Sc3InC in R-3m / HSE06 (remark: doubtful: the average over energy may be far from the value at the Fermi level itself, and can even change the other way) / density of electronic states g(E) within roughly 0.4 eV on either side of the Fermi level: 0.117 states/eV per atom
MnFe2Si in Fm-3m, yttrium on the manganese site, 1 out of 8 / r2SCAN / density of electronic states g(E) within roughly 0.4 eV on either side of the Fermi level: 1.009 states/eV per atom / spin polarization ratio near the Fermi energy: -14.17 % / net spin magnetization integrated over the cell: 40.53 μ_B / highest spin magnetic moment among all atomic sites: 2.721 μ_B
IrO2 in P42/mnm, gallium replacing iridium (GaIr), 1 in every 8 substituted / r2SCAN / density of electronic states g(E) within roughly 0.4 eV on either side of the Fermi level: 0.452 states/eV per atom
Ni5GeS2 in I4/mmm, neutral antisite nickel on the germanium sublattice (NiGe), simulation box of 32 atoms / rVV10 / density of electronic states g(E) within roughly 0.4 eV on either side of the Fermi level: 0.806 states/eV per atom / spin polarization ratio near the Fermi energy: -10.40 % / net spin magnetization integrated over the cell: 1.757 μ_B / highest spin magnetic moment among all atomic sites: 0.807 μ_B
SnZrS2Se2 in P-1 / OFR2 / density of electronic states g(E) within roughly 0.4 eV on either side of the Fermi level: 0.184 states/eV per atom
SrRhCoO6 in P312 / PBEsol / density of electronic states g(E) within roughly 0.4 eV on either side of the Fermi level: 0.769 states/eV per atom / spin polarization ratio near the Fermi energy: -3.26 % / highest spin magnetic moment among all atomic sites: 0.431 μ_B
A15 Nb3Pt, lead replacing niobium (PbNb), Pb doping level: 8.33% / r2SCAN / density of electronic states g(E) within roughly 0.4 eV on either side of the Fermi level: 0.823 states/eV per atom
W2TiMoSe8 in Pmm2, P substituting for Se (next to 1 Ti and 2 W), 1 in 16 / optPBE-vdW (remark: doubtful: the average over energy may be far from the value at the Fermi level itself, and can even change the other way) / density of electronic states g(E) within roughly 0.4 eV on either side of the Fermi level: 0.353 states/eV per atom
Ti5In2N3 in R-3m, gallium replacing indium (GaIn), 1 in every 8 substituted / r2SCAN / density of electronic states g(E) within roughly 0.4 eV on either side of the Fermi level: 0.499 states/eV per atom
ScPd7P2 in I4/mmm, Co substituting for Pd (10-fold site), 1 in 35 / PBEsol / density of electronic states g(E) within roughly 0.4 eV on either side of the Fermi level: 0.367 states/eV per atom
O3-type NaTiS2, neutral sodium self-interstitial (Na_i), simulation box of 28 atoms / AM05 / density of electronic states g(E) within roughly 0.4 eV on either side of the Fermi level: 0.568 states/eV per atom
CaYNi2As2 in P-3m1 / HSE06 / density of electronic states g(E) within roughly 0.4 eV on either side of the Fermi level: 0.274 states/eV per atom
V5B2Ge in I4/mcm / r2SCAN+rVV10 / density of electronic states g(E) within roughly 0.4 eV on either side of the Fermi level: 0.433 states/eV per atom
MoN in P3m1, rhenium replacing molybdenum (ReMo), 1 in every 18 substituted / OFR2 / density of electronic states g(E) within roughly 0.4 eV on either side of the Fermi level: 0.549 states/eV per atom
Pt2PdF9 in P321, neutral platinum-site vacancy (VPt), simulation box of 36 atoms / PBEsol (remark: doubtful: a missing or small moment may come from starting with too little spin, or none) / density of electronic states g(E) within roughly 0.4 eV on either side of the Fermi level: 0.534 states/eV per atom
NbRh4Al5 in P4/mmm, tantalum replacing niobium (TaNb), 1 in every 4 substituted / optPBE-vdW / density of electronic states g(E) within roughly 0.4 eV on either side of the Fermi level: 0.355 states/eV per atom